Computed values

Formula & Space group & System & Functional & Remark & Formation energy [eV] \\
\hline
Ga$_{4}$NiRh$_{2}$La & R-3m, No. 166 & neutral Ga-site vacancy (VGa) (13-fold site), 32-atom cell, from the pure elements & r²SCAN & doubtful & 1.70 \\